[r2SCAN] Pd8Zn2As (space group Immm): heat of formation = -0.36 eV/atom
[PBEsol] RbCl3 (space group P-1): heat of formation = -1.09 eV/atom
[TPSS] perovskite CdSnO3 (remark: doubtful: it includes the strain energy of another functional's geometry): heat of formation = -1.52 eV/atom
[r2SCAN] Ca1 Si1 Sr1 (space group F-43m): heat of formation = -0.48 eV/atom
[r2SCAN] Ag2 Mn1 Sb1 Se4 (space group Pmn2_1): heat of formation = -0.32 eV/atom
[PET-OMat-S (machine-learned potential)] ScNi2Cu4 (space group I4/mmm): heat of formation = -0.15 eV/atom
[HSE06] RhPt2B (space group Pmmn) (remark: doubtful: it includes the strain energy of another functional's geometry): heat of formation = -0.28 eV/atom
[PBEsol] Ba1 Bi2 O4 (space group R-3m), freestanding sheet, 1L (remark: doubtful: it includes the strain energy of another functional's geometry): heat of formation = -1.61 eV/atom